DFT results

r2SCAN predicts that AlCr₂MnSe₆ in R3 has a per-axis rms displacement of Mn atoms from equilibrium at 298 K of 0.091 angstrom, a per-axis rms displacement of Al atoms from equilibrium at 298 K of 0.099 angstrom, a per-axis rms displacement of Cr atoms from equilibrium at 298 K of 0.083 angstrom and a per-axis rms displacement of Se atoms from equilibrium at 298 K of 0.088 angstrom.

r2SCAN gives the 197Au Mössbauer spectrum of AuLaRhSi₂ in I4̄m2 an Au quadrupole splitting of 0.12 mm/s, an EFG Vzz (Au) of 1.09 ×10²¹ V/m² and an asymmetry parameter η of the Au EFG tensor of 0.00.

r2SCAN+U+rVV10 gives CoO₈S₂ in C2/m (for T = 300 K) a lattice component of thermal conductivity (κl) of 6.2 W/m-K, a κL (isotopically pure) of 6.2 W/m-K, a phonon thermal conductivity for a grain size of 100 nm of 5.1 W/m-K, a phononic thermal diffusivity of 2.9 mm²/s and a specific-heat-weighted anharmonic phonon linewidth in percent of frequency of 1.5.

r2SCAN gives Ag₆F₁₂Os in R3̄ an EFG Vzz (Ag) of -5.16 ×10²¹ V/m², an asymmetry parameter η of the Ag EFG tensor of 0.86, an EFG Vzz (Os) of 4.46 ×10²¹ V/m², an asymmetry parameter η of the Os EFG tensor of 0.00, an Os quadrupolar coupling constant CQ (absolute value) of 92.7 MHz and a highest-frequency Os NQR line of 46.3 MHz.